## unsupported (010) nanosheet comprising 6 cationic layers of orthorhombic Pca21-HfO₂, polar axis c, 2×1 cell, bare, doped with 1 Ti for Hf per 53 Å² cell, dopants in the middle layers
r2SCAN+rVV10 results
remark: not checked against measurements
solution energy E_sol referenced to rutile-phase TiO₂ and monoclinic HfO₂: 0.118 eV per Ti